First-principles data

PBEsol on HSE06 geometries gives substitutional Mn on the Ga site paired with substitutional Sc on the Ga site in wurtzite gallium mononitride in P6_3mc, No. 186 (charge +1, spin 3/2, about Cs symmetry, nucleus: Ga with 4 N at 1.93 to 1.98 Å, 3.25 Å from the atom with the most spin, mean of 2 alike) (remark: the isotropic part lacks core polarization) an isotropic ⁶⁹Ga hyperfine coupling a of 14.3 MHz and an axial ⁶⁹Ga hyperfine coupling b (A∥ = a + 2b) of 0.81 MHz.